Computed values

With N12, we obtain for a (100) slab of Al3Zr2 (space group Fdd2) (11.9-Å-thick slab) (remark: doubtful: it includes the strain energy of another functional's geometry) a surface energy of 2.03 J m-2.

With r²SCAN, we obtain for a (001) slab of Cu5Pt (space group P2/m) (18.7-Å-thick slab) a surface energy of 1.69 J m-2.

With PET-OMAD-S (machine-learned potential), we obtain for the (100) surface of Mg5In2Ga (space group I4/mmm) (4.5 Å film) a surface energy of 0.63 J m-2.

Calculations on the (010) surface of Na2Li2NpO5 (space group Cm) (4.5 Å film) with r²SCAN (remark: doubtful: it includes the strain energy of another functional's geometry) yield a surface energy of 0.57 J m-2.